hexagonal LiNaSe₂ (space group P6̄m2, No. 187) by LAK (remark: doubtful: it includes the strain energy of another functional's geometry) -> energy relative to the ordered P63/mmc structure -14.40 meV atom⁻¹
trigonal MoTiN₂ (space group P3m1, No. 156) by LDA (remark: doubtful: it includes the strain energy of another functional's geometry) -> energy relative to the ordered P63/mmc structure -2.180 meV atom⁻¹
trigonal WCrN₂ (space group P3̄m1, No. 164) by MACE-MPA-0 (machine-learned potential) -> energy relative to the ordered P63/mmc structure 31.20 meV atom⁻¹